First-principles data

## CuICl2 (P-1)
r2SCAN+rVV10 results
Cu–Cl nearest-neighbor distance: 2.25 Å
I–I nearest-neighbor distance: 2.85 Å

## LaGaBr4 (C2/m)
r2SCAN+rVV10 results
La–Br nearest-neighbor distance: 2.89 Å
Ga–Br nearest-neighbor distance: 3.10 Å

## C20H23N3O7 (P1)
r2SCAN+rVV10 results
H–O nearest-neighbor distance: 0.98 Å
H–N nearest-neighbor distance: 1.02 Å
C–H nearest-neighbor distance: 1.08 Å
C–O nearest-neighbor distance: 1.22 Å
C–N nearest-neighbor distance: 1.33 Å
C–C nearest-neighbor distance: 1.38 Å

## ScNbCu (P4/nmm)
r2SCAN results
Sc–Cu nearest-neighbor distance: 2.69 Å
Nb–Nb nearest-neighbor distance: 2.71 Å

## intermetallic Sr8PdAg2 (C2/m)
r2SCAN results
Sr–Pd nearest-neighbor distance: 2.99 Å
Sr–Ag nearest-neighbor distance: 3.22 Å

## Ba7Ge3N2 (Cmmm)
r2SCAN results
Ba–N nearest-neighbor distance: 2.51 Å
Ge–Ge nearest-neighbor distance: 3.11 Å
Ba–Ge nearest-neighbor distance: 3.45 Å

## intermetallic Ti4Mn3Al (P4/mmm)
r2SCAN results
Ti–Mn nearest-neighbor distance: 2.54 Å
Ti–Al nearest-neighbor distance: 2.76 Å

## intermetallic Mg14InSn (P4/mmm)
r2SCAN results
Mg–In nearest-neighbor distance: 3.15 Å
Mg–Mg nearest-neighbor distance: 3.15 Å
Mg–Sn nearest-neighbor distance: 3.16 Å

## intermetallic Ba3AgZn3 (C2/m)
r2SCAN results
Zn–Zn nearest-neighbor distance: 2.59 Å
Ag–Zn nearest-neighbor distance: 2.77 Å
Ba–Zn nearest-neighbor distance: 3.35 Å
Ba–Ag nearest-neighbor distance: 3.47 Å

## MgSr2SbO6 (Fm-3m)
r2SCAN results
Sb–O nearest-neighbor distance: 1.96 Å
Mg–O nearest-neighbor distance: 2.03 Å
Sr–O nearest-neighbor distance: 2.83 Å

## Co5Ni4 (I4/mmm)
r2SCAN results
Co–Co nearest-neighbor distance: 2.44 Å
Ni–Ni nearest-neighbor distance: 2.45 Å
Co–Ni nearest-neighbor distance: 2.46 Å

## Ba4As2O (P2_1/m)
r2SCAN+rVV10 results
Ba–O nearest-neighbor distance: 2.40 Å
Ba–As nearest-neighbor distance: 3.22 Å

## intermetallic Mn4Co5Zn (P4/mmm)
r2SCAN results
Mn–Co nearest-neighbor distance: 2.44 Å
Co–Zn nearest-neighbor distance: 2.48 Å

## CuCoPdO4 (Imma)
r2SCAN+U results
Co–O nearest-neighbor distance: 1.92 Å
Cu–O nearest-neighbor distance: 2.01 Å
Pd–O nearest-neighbor distance: 2.02 Å

## Hf6Sb2As (P-62m)
r2SCAN results
Hf–As nearest-neighbor distance: 2.67 Å
Hf–Sb nearest-neighbor distance: 2.89 Å

## Co3InSnS2 (R-3m)
r2SCAN results
Co–S nearest-neighbor distance: 2.13 Å
Co–In nearest-neighbor distance: 2.67 Å
Co–Sn nearest-neighbor distance: 2.68 Å

## titanium arsenide (Ti2As) (I4/mmm)
r2SCAN results
Ti–Ti nearest-neighbor distance: 2.60 Å
Ti–As nearest-neighbor distance: 2.61 Å

## AuTlH2Cl8 (P-1)
r2SCAN+rVV10 results
H–Cl nearest-neighbor distance: 1.34 Å
Au–Cl nearest-neighbor distance: 2.30 Å
Tl–Cl nearest-neighbor distance: 2.37 Å

## Sc6GeSi2S3 (C2/m)
r2SCAN results
Sc–Si nearest-neighbor distance: 2.67 Å
Sc–S nearest-neighbor distance: 2.68 Å
Sc–Ge nearest-neighbor distance: 2.69 Å

## strontium palladium silicide (Sr3Pd4Si4) (Immm)
r2SCAN results
Si–Si nearest-neighbor distance: 2.34 Å
Pd–Si nearest-neighbor distance: 2.46 Å
Sr–Si nearest-neighbor distance: 3.25 Å
Sr–Pd nearest-neighbor distance: 3.27 Å

## intermetallic Sc13Ni2 (P-1)
r2SCAN results
Sc–Ni nearest-neighbor distance: 2.57 Å
Sc–Sc nearest-neighbor distance: 3.04 Å

## gadolinium iron oxide (Gd3FeO6) (Cmc2_1)
r2SCAN+U results
Fe–O nearest-neighbor distance: 1.89 Å
Gd–O nearest-neighbor distance: 2.24 Å

## intermetallic Ca2Ni2Zn (Immm)
r2SCAN results
Ni–Zn nearest-neighbor distance: 2.46 Å
Ca–Ni nearest-neighbor distance: 2.97 Å

## GaCdSbO5 (C2/c)
r2SCAN results
Ga–O nearest-neighbor distance: 1.83 Å
Sb–O nearest-neighbor distance: 1.97 Å
Cd–O nearest-neighbor distance: 2.28 Å

## LiHg2GaS4 (I-42m)
r2SCAN results
Ga–S nearest-neighbor distance: 2.29 Å
Li–S nearest-neighbor distance: 2.47 Å
Hg–S nearest-neighbor distance: 2.56 Å

## Eu2HI2F (P-4m2)
r2SCAN+rVV10 results
Eu–F nearest-neighbor distance: 2.47 Å
Eu–H nearest-neighbor distance: 2.47 Å
Eu–I nearest-neighbor distance: 3.34 Å

## potassium thallium neptunium fluoride (KTl2NpF8) (I-4m2)
r2SCAN results
Np–F nearest-neighbor distance: 2.20 Å
K–F nearest-neighbor distance: 2.74 Å
Tl–F nearest-neighbor distance: 2.77 Å

## barium chromium fluoride (BaCrF6) (C2/m)
r2SCAN+U results
Cr–F nearest-neighbor distance: 1.81 Å
Ba–F nearest-neighbor distance: 2.75 Å

## copper zinc germanide (Cu5ZnGe) (Cmmm)
r2SCAN results
Cu–Cu nearest-neighbor distance: 2.46 Å
Cu–Ge nearest-neighbor distance: 2.46 Å
Cu–Zn nearest-neighbor distance: 2.52 Å

## Na6At5Cl (C2/m)
r2SCAN+rVV10 results
Na–Cl nearest-neighbor distance: 2.95 Å
Na–At nearest-neighbor distance: 3.21 Å

## CrPt12Cu3 (P4/mmm)
r2SCAN results
Pt–Cu nearest-neighbor distance: 2.72 Å
Pt–Pt nearest-neighbor distance: 2.73 Å
Cr–Pt nearest-neighbor distance: 2.74 Å

## C5H7NO5S (P2_1/c)
r2SCAN+rVV10 results
C–H nearest-neighbor distance: 1.08 Å
C–O nearest-neighbor distance: 1.20 Å
O–N nearest-neighbor distance: 1.38 Å
O–S nearest-neighbor distance: 1.43 Å